{"formula": "Pt_2/RuO2(110) (clean surface)", "case": "lowest-energy flat-lying configuration", "xc": "PBEsol", "remark": "the slab's magnetism may be an artefact", "smallest Pt-Pt separation within the cluster [Å]": 2.41, "nearest-neighbor distance to a surface O atom [Å]": 1.98, "total Bader charge of the cluster [e]": 0.40, "Σm_Hirshfeld over the cluster atoms (spin only) [Bohr magnetons]": 0.0, "adhesion energy relative to the free cluster frozen in its supported geometry (positive = bound) [eV]": 4.94}
{"formula": "Pca2₁ Hf0.5Zr0.5O2 with 3.12% Be on cation sites, compensated by vacancies on 1.56% of O sites", "case": "polar-phase (001) in-plane lattice, ε_∥ = +2%, this phase in its lowest-energy epitaxial orientation, single quasirandom Zr16Hf15BeO63 supercell", "xc": "HSE06 on r²SCAN+rVV10 geometries", "remark": "not checked against measurements", "calculated electronic band gap (counting any defect levels) [eV]": 5.5}
{"formula": "molecular O2 at an interstitial site in a-In-Ga-O (In:Ga atomic ratio 1:1)", "case": "mean over sites beside voids", "xc": "HSE06", "remark": "a learned potential made the glass; not checked against measurements; only 4 of 8 sites gave a value; it may sooner change its charge at most sites; a lower hop is often missed; one hop doesn't show how mobile it is; the sites that gave a value needn't be typical", "lowest single-hop diffusion barrier for O2 (q = 0) [eV]": 2.60}
{"formula": "amorphous Ga-Zn mixed oxide with a molar Ga-to-Zn ratio of 5:1", "case": "nearest metal to an H on metal at an O vacancy holding two H (charge +2)", "xc": "HSE06 ΔSCF on r²SCAN geometries", "remark": "not checked against measurements; a learned potential made the glass", "1σ of the Ga 2p CLS (N = 8 sites with Ga as that atom) [eV]": 0.25}
{"formula": "orthorhombic Sb2Se3", "sg": "Pnma, #62", "case": "Ag_Sb, 4c site, 6-fold coordinated by selenium, average site–Se distance 2.95 Å", "xc": "DD-RSH-CAM", "remark": "this charge state isn't settled", "nearest-neighbour Ag–Se distance, charge state +2 [Å]": 2.64, "Δr(Ag) from the lattice site, q = +2 [Å]": 0.84, "nearest-neighbour Ag–Se distance, charge state +1 [Å]": 2.70, "Δr(Ag) from the lattice site, q = +1 [Å]": 0.51, "nearest-neighbour Ag–Se distance, charge state 0 [Å]": 2.73, "Δr(Ag) from the lattice site, q = 0 [Å]": 0.96}
{"formula": "NbN", "sg": "P-6m2", "case": "interstitial Cl, most stable site, Cl takes a site of N and pushes that atom out, Cl next to 6 Nb and 9 N, host N displaced off the lattice sites, Cl taken from HCl with release of H2", "xc": "PBEsol on rescaled r²SCAN geometries", "remark": "not checked against measurements; the small cell strains the interstitial, raising its energy", "dissolution energy neglecting zero-point vibrations [eV]": 8.74, "ΔE_sol (with r2SCAN ZPE correction) [eV]": 8.77}
{"formula": "initially pristine MgO (100), with 8.5 O per nm² replaced by S", "case": "surface area of 1.41 nm² per cell", "xc": "r²SCAN+rVV10", "remark": "a rebuilt layer, which a real surface needn't reach; from a provisional projection", "⟨ICOHP⟩ of intact Mg–O back bonds, before modification, surface Mg sites taking up 2 added S [eV]": -1.34, "mean ICOHP of the intact Mg–O back bonds after modification, for surface Mg bonded to 2 added S [eV]": -1.36}
{"formula": "α-cristobalite SiO2(101) with 2.4 OSiMe3 and 2.4 OH per nm²", "case": "Zr atom (in a molecule with no bond to the surface; bonded to 4 N) of intact adsorbed Zr(NEtMe)4, coverage 0.61 per nm²", "xc": "r²SCAN+rVV10", "remark": "one of several forms of this termination", "shortest Zr–N bond length [Å]": 2.05, "longest Zr–N bond [Å]": 2.08, "z coordinate relative to the highest non-hydrogen atom of the slab without adsorbate [Å]": 2.0}
{"formula": "Zn at the Σ3 (112)[1-10] symmetric tilt grain boundary of bcc W", "case": "W substitutional site, 1.4 Å off the boundary plane, 1 solute/0.74 nm²", "xc": "r2SCAN", "remark": "this method missed its lab check", "segregation energy from substitutional solution in bulk tungsten (negative when the solute is bound) [eV]": -0.34}
{"formula": "monoclinic ZrO2", "sg": "P21/c", "case": "Ir on Zr's site, charge -2, spin 1/2, about C1 symmetry, nucleus: Zr with 7 O at 2.06 to 2.29 Å and 1 Ir at 2.83 Å, 2.83 Å from the atom with the most spin", "xc": "HSE06", "remark": "hardly checked against measurements for such a metal; this charge is never the stable one; the isotropic part is numerically unsure by about 3 MHz; the isotropic part lacks core polarization", "⁹¹Zr hyperfine interaction tensor eigenvalue closest to zero [MHz]": 1.99, "⁹¹Zr principal hyperfine coupling constant of intermediate magnitude [MHz]": 2.46, "zirconium-91 principal hyperfine coupling (largest in magnitude) [MHz]": 3.60}
{"formula": "amorphous mixed oxide of indium, gallium and zinc in the atomic proportions 2:3:1", "case": "O atom (bonded to 2 In and 2 Ga; 3.11 Å from the defect) at an O vacancy (charge 0; the missing O was bonded to 2 Ga and 1 Zn; nearest metals Ga at 1.6 Å, Ga at 1.7 Å, Zn at 2.7 Å, Ga at 3.4 Å and Zn at 3.5 Å)", "xc": "r2SCAN", "remark": "such values missed their lab check; a learned potential made the glass", "nuclear quadrupole coupling constant C_Q of ¹⁷O [MHz]": 3.71, "EFG tensor asymmetry": 0.67}
{"formula": "Ru at the Ir/α-Al2O3 coincidence phase boundary, (111) plane of Ir against the Al-terminated (0001) plane of α-Al2O3", "case": "Γ = 1/0.77 atoms/nm², 3:1 interface supercell, twisted by 30°, Al2O3 lattice strained -1.1% and -1.1%", "xc": "r2SCAN", "remark": "not checked against measurements; an idealized interface, with no sites tried inside the Al2O3; the cell's two interfaces act on each other across the thin layer", "min E_seg vs. substitutional solute in bulk Ir (E_seg < 0: segregation favored) [eV]": -0.11}
{"formula": "4H-SiC", "sg": "P6_3mc, #186", "case": "vanadium substitutional on Si next to a Si vacancy defect, Si h site and Si k site, spin polarization 0 μB at q=+1, 1 μB at q=0, metastable atomic arrangement at q=+1", "xc": "r2SCAN", "remark": "the same atoms are lower as another defect; the spin is unsure; may be a broken-symmetry spin state; one charge would lose its carrier to a band; such energies were too low in their lab check", "E_em for electron capture at q = +1 (vertical, if radiative) [eV]": 2.45, "vertical photoionization energy for hole emission from charge state +1 [eV]": 0.15}
{"formula": "adsorbate-free cubic-phase TaN(100) with structural distortion", "case": "Si atom (in ClSi; bonded to Cl, and to 2 N of the surface) of reacted SiCl2 (split into ClSi (on N and Ta) and Cl (on Ta)), coverage = 0.65/nm2", "xc": "r²SCAN ΔSCF on r²SCAN+rVV10 geometries", "remark": "its lab check passed, but had no case like this; the thin slab distorts; the surface is metastable, as it has a lower form; includes a rearrangement of the slab; the slab is probably too thin, so it may be 0.4 eV off; other products may be lower", "binding energy of the Si 2p3/2 photoemission line (zero at the Fermi level, calibrated using one measured line) [eV]": 100.51}
{"formula": "aqueous oxidation of the SiH2-Si back bond at an edge site of an H-capped Si10 cluster modelling silicon (100), by H2O2 with HF", "case": "3 additional explicit water molecules, 1 M preassociated etchant, single-step oxidation", "xc": "ωB97M-V/C-PCM//B3LYP-D4", "remark": "this method missed its lab check", "complexation free energy at 25 °C (reactant complex minus separated reactants) [kJ/mol]": 32.1, "G_TS − G_reactants (separated reactants) for making 2 Si-O bonds, breaking Si-Si and O-O and transferring 4 H, at 25 °C [kJ/mol]": 136.9, "Gibbs free energy change from the separated reactants to the product complex at 25 °C [kJ/mol]": -442.6}
{"formula": "polar Pca2_1 Hf0.5Zr0.5O2(001) slab between the (110) faces of two tungsten electrodes shorted together", "case": "8 cation planes thick, ordered alloy, bcc W strained to fit the film, abrupt single-domain model, polarization counted from cubic fluorite, with 1 O added for each outermost cation at its top interface, polarized toward the top interface", "xc": "TASK on r²SCAN+rVV10 geometries", "remark": "not checked against measurements", "E_⊥ in the film (normal to the film plane, negative if opposing P) [MV/cm]": -0.2}
{"formula": "amorphous mixed oxide of indium, gallium and zinc in the atomic proportions 10:1:1", "case": "In atom (bonded to 5 O; to 6 O without the defect; 2.66 Å from the defect) at interstitial H (charge +1; as a hydroxyl; nearest metals In at 2.7 Å, In at 2.7 Å, In at 2.9 Å, Zn at 3.1 Å and In at 3.1 Å)", "xc": "r2SCAN", "remark": "not checked against measurements; a learned potential made the glass; without the cell's charged background, about 0.2 eV higher per unit of positive charge; with the core hole its sign may differ", "initial-state ΔBE(In 1s) vs. the In mean in the defect-free film [eV]": -0.09, "In 1s binding energy shift in the initial-state approximation, relative to the same atom without the defect [eV]": 0.15}
{"formula": "bare α-Al2O3(0001)", "case": "Cl atom (in Cl2Si; bonded to Si, and to Al of the surface; Cl-Si 2.17 Å, Cl-surface Al 2.39 Å) of the adsorbed product of the step SiCl3* → SiCl2* + Cl* (earlier: Si2Cl6 dissociates at its bond to SiCl3; SiCl3 = trichlorosilyl), coverage 0.73 per nm²", "xc": "r²SCAN ΔSCF on r²SCAN+rVV10 geometries", "remark": "its lab check passed, but had no case like this; the product may have lower forms", "Cl 2p3/2 binding energy (referenced to the vacuum level of the adsorbate-free surface, calibrated to one measured line) [eV]": 205.96}
{"formula": "Pca2₁ ZrO2 with 12.5% Ti on the cation sites", "case": "(001) epitaxial film, biaxial strain of +2%, alloy modelled by one Zr28Ti4O64 SQS, spatially uniform switching by oxygen transit through the metal planes, via Pbcm", "xc": "r²SCAN+rVV10", "average volume per cation in the transition-state structure [Å3]": 33.27, "calculated electronic band gap (at the transition state) [eV]": 3.1}
{"formula": "MoO2Cl2 adsorbed on Si-terminated Mo3Si(110) precovered with 14.8 H per nm²", "case": "1.35 nm² cell", "xc": "RPBE//rev-vdW-DF2", "remark": "the same calculation in rev-vdW-DF2 missed its lab check on clean surfaces; the layer rearranges into a higher form than its reference, and a lower one may exist; an adsorbed state may be short-lived; it may split as it lands", "adsorption energy penalty vs. the clean surface (positive = weaker binding) [eV]": 0.50}
{"formula": "diamond-cubic Ge", "sg": "Fd-3m", "case": "Ga on Ge's site next to a vacancy of Ge, in its lowest form at each charge", "xc": "r2SCAN", "remark": "the spin is unsure", "trap level E_t − E_v (0/-) [eV]": 0.04, "pressure coefficient of the (0/-1) charge transition level with respect to the valence band edge [meV/GPa]": -1, "pressure dependence of the (0/-1) level depth below E_C, d(E_C − E_T)/dP [meV/GPa]": 47}
{"formula": "Zr substituting for one Si atom at a depth of 5.0 Å in Ni/Si-terminated NiSi(010)", "case": "cell edges b₀ < a₀ < c₀", "xc": "r²SCAN+rVV10 on rescaled rev-vdW-DF2 geometries", "remark": "the same calculation in rev-vdW-DF2 missed its lab check on pure metals", "substitution energy of Zr for Si relative to bulk Zr and bulk Si [eV]": 0.98}
{"formula": "amorphous Si3N4 with 4.3 NH2 and 4.3 NH per nm²", "case": "band of the N-H stretch of hydrogen-bonded NH bonded to two Si (one mode per cell) at the reacting site before the step N-H* + Hf(NMe2)4 → N-Hf(NMe2)3* + HNMe2, 1.2 nm² cell", "xc": "r²SCAN+rVV10", "remark": "one small patch, and a learned potential made the glass", "average length of the stretching bonds [Å]": 1.015, "interatomic force constant along the bond axis, from the Cartesian Hessian [eV/Å²]": 39.7, "H···N hydrogen-bond length [Å]": 2.03}
{"formula": "W vacancy near the interface of a-HfO2 on single-layer WSe2", "case": "monolayer WSe2 side of interface 1, 3.2 Å in, site with 6 Se neighbours", "xc": "HSE06+D3(BJ)", "remark": "one site in one model; one charge is only metastable; the defect moves or rebonds away from this site; not converged with the cell's size; this method missed its lab check; includes rebonding", "vertical +3 → +2 transition level above the valence band maximum of monolayer WSe2 [eV]": 0.12, "lattice relaxation energy following the vertical +3 → +2 transition [eV]": 0.24, "vertical +2 → +3 transition level above the valence band maximum of monolayer WSe2 [eV]": -0.57, "lattice relaxation energy following the vertical +2 → +3 transition [eV]": 0.44, "offset ΔQ of the potential energy minima in the configuration coordinate diagram, +3/+2 [amu^½ Å]": 11.6}
{"formula": "amorphous In-Zn oxide (In:Zn = 5:1)", "case": "In atom (bonded to 4 O and 1 H; to 6 O without the defect; 1.91 Å from the defect) at an O vacancy holding one H (charge +1; as H on metal; the missing O was bonded to 4 In; nearest metals In at 2.0 Å, In at 2.3 Å, In at 2.5 Å, In at 2.9 Å and Zn at 3.4 Å)", "xc": "r2SCAN", "remark": "such values missed their lab check, which had only other elements; a learned potential made the glass", "indium-115 quadrupolar coupling C_Q [MHz]": 139, "EFG tensor asymmetry": 0.44}
{"formula": "reaction TiCp2(NH)* + H* → TiCp(NH)* + CpH* on N/Ti-terminated TiN(100)", "xc": "RPBE//rev-vdW-DF2", "remark": "only an estimate, as no saddle converged", "activation energy relative to the separately adsorbed reactants [eV]": 0.16}
{"formula": "an extra Ag atom in hydrogenated amorphous silicon nitride (SiN:H) with 20% H", "case": "charge +2, Fermi level at mid-gap, mean over cells' lowest sites", "xc": "DD-PBE0 on r²SCAN geometries", "remark": "not checked against measurements; the glass is a bond-switching model; charge or spin leaves the guest in some cells; the glass settled further in some cells; the guest binds to a flaw of the glass in some cells", "E_sol (ref. free Ag atom) [eV]": 1.59}
{"formula": "rock salt GaN with P on 2.08% of the anion sites", "case": "variable-cell relaxation to zero stress, Ga48PN47 supercell", "xc": "LDA", "remark": "not checked against measurements", "a lattice parameter [Å]": 4.206}
{"formula": "interface model of monoclinic HfO2(001) on a-SiO2", "case": "Hf atom (bonded to 6 O at 1.92 to 2.22 Å; 4.0 Å from the defect's centre; 1.7 Å into the monoclinic HfO2 from the interface) at interstitial H (charge +1; 0.5 Å into the amorphous SiO2 from the interface) in a stack", "xc": "HSE06 ΔSCF", "remark": "atoms' shifts narrowly missed their lab check; one small model of the interface; the frozen core made Hf's shifts 21% too large in test molecules", "E_B(Hf 4f) − mean E_B(Hf 4f, interior of defect-free monoclinic HfO2) [eV]": -0.02}
{"formula": "Ni at the Σ13 (431)[-111] symmetric tilt grain boundary in bcc Mo", "case": "substituting for Mo, 3.95 solute atoms per nm²", "xc": "LAK + Landauer transport", "remark": "the same calculation in r2SCAN missed its lab check on pure metals' clean boundaries; may not be converged", "solute contribution to the specific grain boundary resistance [fΩ m²]": 0.036, "RA product [fΩ m²]": 0.898, "mean electron reflectivity [%]": 50.5, "G/A (Landauer) [×10¹⁵ S/m²]": 0.5626}
{"formula": "Pt(PF3)4/Pt(111)", "xc": "optB88-vdW//rev-vdW-DF2", "remark": "the same calculation in rev-vdW-DF2 missed its lab check on binding energies", "harmonic Gibbs free energy of adsorption at 10 Pa and 200 °C [eV]": 0.56, "harmonic Gibbs free energy of adsorption at 10 Pa and 300 °C [eV]": 0.83, "harmonic Gibbs free energy of adsorption at 10 Pa and 400 °C [eV]": 1.09}
{"formula": "clean Ir(111)", "case": "band of the bend of CH bonded to two C and Ir (mixed with the C-C stretch of CH bonded to two C and Ir; bend of CH bonded to two C and Ru; the 3rd highest in wavenumber of 5 such; 2 modes per cell) at the reacting site after the step RuCp2 → Ru(C5H5)* + C5H5*, in-plane cell area of 1.0 nm²", "xc": "r²SCAN+rVV10", "remark": "such values missed their lab check in r2SCAN+rVV10; the product may have lower forms", "harmonic wavenumber of the lowest mode in the band [cm^-1]": 1056, "ν̃_harm of the band's highest-wavenumber component [cm^-1]": 1065}